[HSE06 on r2SCAN geometries] amorphous Ga-Zn-O with Ga:Zn = 2:1, O atom (bonded to 3 Ga; 2.71 Å from the defect) at an O vacancy holding two H (charge 0; as two H on metals; the missing O was bonded to 2 Ga and 1 Zn; nearest metals Ga at 1.7 Å, Ga at 1.9 Å, Zn at 2.0 Å, Zn at 3.0 Å and Ga at 3.1 Å) (remark: such values missed their lab check; a learned potential made the glass): ¹⁷O quadrupole coupling C_Q (eQV_zz/h) = 5.43 MHz
[LAK on r2SCAN geometries] amorphous In-Ga oxide (In:Ga = 1:2), O atom (bonded to 3 Ga; 3.36 Å from the defect) at interstitial H (charge -1; as H on metal; nearest metals Ga at 1.7 Å, Ga at 1.9 Å, In at 3.3 Å, Ga at 3.4 Å and Ga at 3.4 Å) (remark: such values missed their lab check; a learned potential made the glass; usually not the lowest form at this charge): ¹⁷O quadrupole coupling C_Q (eQV_zz/h) = 6.37 MHz
[HSE06 on r2SCAN geometries] amorphous In-Zn oxide (In:Zn = 2:1), O atom (neighbours Zn at 2.02 Å (which has 4 O), In at 2.10 Å (5 O), In at 2.25 Å (6 O), In at 2.28 Å (6 O); 2.65 Å from the defect) at an O vacancy holding one H (charge +1; as H on metal; the missing O was bonded to 3 In and 1 Zn; nearest metals In at 2.0 Å, Zn at 2.2 Å, In at 2.2 Å, In at 2.7 Å and Zn at 3.3 Å) (remark: such values missed their lab check; a learned potential made the glass): ¹⁷O quadrupole coupling C_Q (eQV_zz/h) = 2.77 MHz, asymmetry parameter η of the electric field gradient tensor = 0.74
[HSE06 on r2SCAN geometries] amorphous In2O3 (a-In2O3), O atom (bonded to 3 In; 2.91 Å from the defect) at interstitial H (charge +1; as a hydroxyl; nearest metals In at 2.6 Å, In at 2.7 Å, In at 2.7 Å, In at 2.9 Å and In at 2.9 Å) (remark: such values missed their lab check; a learned potential made the glass): ¹⁷O quadrupole coupling C_Q (eQV_zz/h) = 2.86 MHz
[LAK on r2SCAN geometries] amorphous In-Ga-O with In:Ga = 1:5, O atom (bonded to 1 In and 2 Ga; 2.98 Å from the defect) at an O vacancy holding one H (charge +1; as H on metal; the missing O was bonded to 4 Ga; nearest metals Ga at 1.9 Å, Ga at 2.1 Å, Ga at 2.5 Å, Ga at 2.7 Å and Ga at 3.0 Å) (remark: such values missed their lab check; a learned potential made the glass; the structure isn't a minimum in HSE06; includes a lasting rearrangement of the glass): ¹⁷O quadrupole coupling C_Q (eQV_zz/h) = 6.38 MHz
[r2SCAN] amorphous In-Ga-Zn oxide (In:Ga:Zn = 2:1:1), O atom (of a hydroxyl; neighbours Zn at 2.04 Å (which has 4 O), In at 2.19 Å (5 O), In at 2.48 Å (6 O); H at 0.981 Å; 0.98 Å from the defect) at interstitial H (charge -1; as a hydroxyl; nearest metals Zn at 2.6 Å, In at 2.7 Å, In at 3.0 Å, In at 3.1 Å and In at 3.1 Å) (remark: such values missed their lab check; a learned potential made the glass; metals trap two of the electrons, and in HSE06 such forms are almost never as stable as charge +1; includes a lasting rearrangement of the glass): ¹⁷O quadrupole coupling C_Q (eQV_zz/h) = -5.38 MHz, asymmetry parameter η of the electric field gradient tensor = 0.35
[r2SCAN] amorphous In-Zn-O with In:Zn = 1:3, O atom (bonded to 2 In and 2 Zn at 1.92 to 2.10 Å), non-defective cell, melt-quench realization 5 (remark: such values missed their lab check; a learned potential made the glass): ¹⁷O quadrupole coupling C_Q (eQV_zz/h) = 1.97 MHz, asymmetry parameter η of the electric field gradient tensor = 0.52
[r2SCAN] amorphous indium gallium zinc oxide with an atomic ratio of In:Ga:Zn = 1:3:2, O atom (bonded to 1 In, 1 Ga and 1 Zn; 3.71 Å from the defect) at an O vacancy (charge 0; the missing O was bonded to 1 In, 2 Ga and 1 Zn; nearest metals In at 1.6 Å, Ga at 2.0 Å, Zn at 2.1 Å, Ga at 2.2 Å and Zn at 3.6 Å) (remark: such values missed their lab check; a learned potential made the glass): ¹⁷O quadrupole coupling C_Q (eQV_zz/h) = 4.06 MHz, asymmetry parameter η of the electric field gradient tensor = 0.50
[r2SCAN] amorphous Ga-Zn-O with Ga:Zn = 1:1, O atom (bonded to 2 Ga and 1 Zn at 1.85 to 1.94 Å), non-defective cell, melt-quench realization 4 (remark: such values missed their lab check; a learned potential made the glass): ¹⁷O quadrupole coupling C_Q (eQV_zz/h) = 5.59 MHz, asymmetry parameter η of the electric field gradient tensor = 0.48
[LAK on r2SCAN geometries] amorphous indium gallium zinc oxide with an atomic ratio of In:Ga:Zn = 5:1:3, O atom (bonded to 2 In and 2 Zn; 3.09 Å from the defect) at an O vacancy holding one H (charge +1; as H on metal; the missing O was bonded to 1 In, 1 Ga and 1 Zn; nearest metals Ga at 1.7 Å, Zn at 1.8 Å, In at 2.3 Å, Zn at 3.4 Å and In at 3.5 Å) (remark: such values missed their lab check; a learned potential made the glass): ¹⁷O quadrupole coupling C_Q (eQV_zz/h) = 1.18 MHz
[LAK on r2SCAN geometries] amorphous Ga-Zn oxide (Ga:Zn = 5:1), O atom (neighbours Ga at 1.83 Å (which has 4 O), Ga at 1.92 Å (4 O), Zn at 1.98 Å (4 O); 2.48 Å from the defect) at an O vacancy holding one H (charge +1; as H on metal; the missing O was bonded to 3 Ga; nearest metals Ga at 1.8 Å, Ga at 2.3 Å, Ga at 3.1 Å, Zn at 3.1 Å and Ga at 3.5 Å) (remark: such values missed their lab check; a learned potential made the glass): ¹⁷O quadrupole coupling C_Q (eQV_zz/h) = 5.82 MHz, asymmetry parameter η of the electric field gradient tensor = 0.57
[HSE06 on r2SCAN geometries] amorphous In-Ga-O with In:Ga = 2:1, O atom (bonded to 3 In and 1 Ga at 1.85 to 2.32 Å), non-defective cell, melt-quench realization 5 (remark: such values missed their lab check; a learned potential made the glass): ¹⁷O quadrupole coupling C_Q (eQV_zz/h) = -3.27 MHz
[HSE06 on r2SCAN geometries] amorphous In-Ga-Zn oxide (In:Ga:Zn = 3:1:1), O atom (bonded to 1 In, 1 Ga and 2 Zn at 1.87 to 2.27 Å), defect-free, quenched sample 5 (remark: such values missed their lab check; a learned potential made the glass): ¹⁷O quadrupole coupling C_Q (eQV_zz/h) = 2.47 MHz
[r2SCAN] amorphous In-Zn oxide (In:Zn = 1:2), O atom (bonded to 3 In and 1 Zn at 2.07 to 2.33 Å), defect-free, quenched sample 7 (remark: such values missed their lab check; a learned potential made the glass): ¹⁷O quadrupole coupling C_Q (eQV_zz/h) = -1.48 MHz, asymmetry parameter η of the electric field gradient tensor = 0.62
[HSE06 on r2SCAN geometries] amorphous In-Zn-O with In:Zn = 1:1, O atom (neighbours In at 2.14 Å (which has 5 O), In at 2.15 Å (4 O), In at 2.16 Å (4 O); 1.53 Å from the defect) at an O vacancy (charge +2; the missing O was bonded to 4 In; nearest metals In at 1.7 Å, In at 2.5 Å, In at 2.7 Å, In at 2.7 Å and Zn at 3.5 Å) (remark: such values missed their lab check; a learned potential made the glass; the structure isn't a minimum in HSE06): ¹⁷O quadrupole coupling C_Q (eQV_zz/h) = 5.35 MHz, asymmetry parameter η of the electric field gradient tensor = 0.33
[r2SCAN] amorphous Ga-Zn-O with Ga:Zn = 1:2, O atom (bonded to 1 Ga and 2 Zn; 2.94 Å from the defect) at interstitial H (charge -1; as H on metal; nearest metals Zn at 1.7 Å, Ga at 1.7 Å, Ga at 2.7 Å, Zn at 2.8 Å and Zn at 3.1 Å) (remark: such values missed their lab check; a learned potential made the glass; usually not the lowest form at this charge): ¹⁷O quadrupole coupling C_Q (eQV_zz/h) = 4.13 MHz, asymmetry parameter η of the electric field gradient tensor = 0.45
[HSE06 on r2SCAN geometries] amorphous In-Ga-Zn oxide (In:Ga:Zn = 2:3:1), O atom (bonded to 1 In and 2 Ga; to 2 In and 2 Ga without the defect; 2.95 Å from the defect) at an O vacancy (charge +2; the missing O was bonded to 1 In and 2 Ga; nearest metals Ga at 1.9 Å, In at 2.0 Å, Ga at 2.2 Å, In at 2.9 Å and Ga at 3.6 Å) (remark: such values missed their lab check; a learned potential made the glass; includes a lasting rearrangement of the glass): ¹⁷O quadrupole coupling C_Q (eQV_zz/h) = 4.44 MHz
[r2SCAN] amorphous indium gallium zinc oxide with an atomic ratio of In:Ga:Zn = 1:1:2, O atom (bonded to 2 In and 1 Zn; 2.79 Å from the defect) at an O vacancy (charge +2; the missing O was bonded to 1 In and 2 Ga; nearest metals Ga at 1.8 Å, In at 2.4 Å, Ga at 2.7 Å, Ga at 3.2 Å and In at 3.6 Å) (remark: such values missed their lab check; a learned potential made the glass): ¹⁷O quadrupole coupling C_Q (eQV_zz/h) = 4.40 MHz, asymmetry parameter η of the electric field gradient tensor = 0.85
[HSE06 on r2SCAN geometries] amorphous indium gallium zinc oxide with an atomic ratio of In:Ga:Zn = 5:1:6, O atom (bonded to 1 In and 3 Zn at 1.91 to 2.06 Å), non-defective cell, melt-quench realization 5 (remark: such values missed their lab check; a learned potential made the glass): ¹⁷O quadrupole coupling C_Q (eQV_zz/h) = -2.30 MHz
[HSE06 on r2SCAN geometries] amorphous indium gallium zinc oxide with an atomic ratio of In:Ga:Zn = 10:1:1, O atom (bonded to 3 In; to 4 In without the defect; 3.38 Å from the defect) at an O vacancy (charge +2; the missing O was bonded to 2 In and 1 Zn; nearest metals Zn at 1.7 Å, In at 2.5 Å, In at 2.6 Å, In at 3.4 Å and In at 3.5 Å) (remark: such values missed their lab check; a learned potential made the glass): ¹⁷O quadrupole coupling C_Q (eQV_zz/h) = 5.54 MHz
[HSE06 on r2SCAN geometries] amorphous In-Ga-O with In:Ga = 1:1, O atom (bonded to 3 In; 3.35 Å from the defect) at interstitial H (charge +1; as a hydroxyl; nearest metals In at 2.6 Å, In at 2.6 Å, In at 3.0 Å, In at 3.4 Å and In at 3.4 Å) (remark: such values missed their lab check; a learned potential made the glass): ¹⁷O quadrupole coupling C_Q (eQV_zz/h) = 5.71 MHz
[LAK on r2SCAN geometries] amorphous indium gallium zinc oxide with an atomic ratio of In:Ga:Zn = 3:2:1, O atom (bonded to 2 In, 1 Ga and 1 Zn; 3.55 Å from the defect) at interstitial H (charge -1; as H on metal; nearest metals Ga at 1.7 Å, In at 2.1 Å, In at 2.1 Å, In at 2.9 Å and Ga at 3.2 Å) (remark: such values missed their lab check; a learned potential made the glass; usually not the lowest form at this charge): ¹⁷O quadrupole coupling C_Q (eQV_zz/h) = 2.56 MHz
[HSE06 on r2SCAN geometries] amorphous In-Ga oxide (In:Ga = 3:1), O atom (bonded to 3 In and 1 Ga; 3.27 Å from the defect) at an O vacancy (charge 0; the missing O was bonded to 4 In; nearest metals In at 1.7 Å, In at 2.2 Å, In at 2.4 Å, In at 2.8 Å and In at 3.3 Å) (remark: such values missed their lab check; a learned potential made the glass; it may ionize in a larger cell): ¹⁷O quadrupole coupling C_Q (eQV_zz/h) = -3.71 MHz
[LAK on r2SCAN geometries] amorphous indium gallium zinc oxide with an atomic ratio of In:Ga:Zn = 1:3:6, O atom (bonded to 4 Zn; 2.94 Å from the defect) at interstitial H (charge -1; as H on metal; nearest metals Zn at 1.7 Å, Zn at 1.7 Å, Ga at 2.9 Å, Zn at 3.1 Å and Ga at 3.4 Å) (remark: such values missed their lab check; a learned potential made the glass; usually not the lowest form at this charge): ¹⁷O quadrupole coupling C_Q (eQV_zz/h) = -2.08 MHz
[r2SCAN] amorphous indium gallium zinc oxide with an atomic ratio of In:Ga:Zn = 1:2:1, O atom (bonded to 2 In and 1 Ga; 3.11 Å from the defect) at an O vacancy with one H 3.3 Å away (charge -1; as H on metal; the missing O was bonded to 2 Ga and 1 Zn; the metals nearest to the vacant site are In at 1.5 Å, Ga at 1.8 Å, Zn at 2.1 Å, In at 3.2 Å and Ga at 3.3 Å) (remark: such values missed their lab check; a learned potential made the glass; metals trap two of the electrons, and in HSE06 such forms are almost never as stable as charge +1): ¹⁷O quadrupole coupling C_Q (eQV_zz/h) = 4.73 MHz, asymmetry parameter η of the electric field gradient tensor = 0.35
[LAK on r2SCAN geometries] amorphous InGaZnO4 quenched at 3 K/ps, O atom (bonded to 1 Ga and 2 Zn; 3.06 Å from the defect) at interstitial H (charge -1; as a hydroxyl; nearest metals Ga at 2.4 Å, Ga at 2.4 Å, Zn at 2.6 Å, Ga at 3.2 Å and Ga at 3.3 Å) (remark: such values missed their lab check; a learned potential made the glass; it may ionize in a larger cell; metals trap two of the electrons, and in HSE06 such forms are almost never as stable as charge +1): ¹⁷O quadrupole coupling C_Q (eQV_zz/h) = -5.56 MHz
[r2SCAN] amorphous indium gallium zinc oxide with an atomic ratio of In:Ga:Zn = 1:4:1, O atom (bonded to 3 Ga; 3.17 Å from the defect) at an O vacancy holding one H (charge +1; as H on metal; the missing O was bonded to 2 Ga; nearest metals Ga at 1.8 Å, Ga at 2.4 Å, Zn at 2.7 Å, Ga at 2.9 Å and Zn at 3.0 Å) (remark: such values missed their lab check; a learned potential made the glass; the sign means little, as η is near 1): ¹⁷O quadrupole coupling C_Q (eQV_zz/h) = 5.44 MHz, asymmetry parameter η of the electric field gradient tensor = 0.99
[HSE06 on r2SCAN geometries] amorphous In-Zn-O with In:Zn = 1:5, O atom (bonded to 4 Zn; 3.88 Å from the defect) at an O vacancy (charge 0; the missing O was bonded to 1 In and 3 Zn; nearest metals Zn at 1.6 Å, Zn at 2.1 Å, Zn at 2.3 Å, In at 2.6 Å and Zn at 3.3 Å) (remark: such values missed their lab check; a learned potential made the glass): ¹⁷O quadrupole coupling C_Q (eQV_zz/h) = -3.02 MHz